Q: What does HSE06 on r²SCAN geometries give for a Ga atom (bonded to 4 O; 3.83 Å from the defect) at an O vacancy holding two H (charge 0; as two H on metals; the missing O was bonded to 3 Zn; nearest metals Zn at 1.6 Å, Zn at 2.1 Å, Zn at 2.3 Å, Zn at 3.1 Å and In at 3.7 Å) in amorphous InGaZnO₄ quenched at 270 K/ps (remark: such values missed their lab check; a learned potential made the glass)?
A: The gallium-71 quadrupolar coupling C_Q is 12.3 MHz.

Q: What does r²SCAN give for a Ga atom (bonded to 5 O; 3.87 Å from the defect) at an O vacancy holding one H (charge -1; as H on metal; the missing O was bonded to 3 Ga; nearest metals Ga at 1.8 Å, Ga at 1.9 Å, Ga at 2.4 Å, Ga at 3.3 Å and Ga at 3.6 Å) in amorphous Ga₂O₃ (a-Ga₂O₃) (remark: such values missed their lab check; a learned potential made the glass; metals trap two of the electrons, and in HSE06 such forms are almost never as stable as charge +1; the sign means little, as η is near 1)?
A: The gallium-71 quadrupolar coupling C_Q is -16.3 MHz and the electric field gradient asymmetry parameter is 0.95.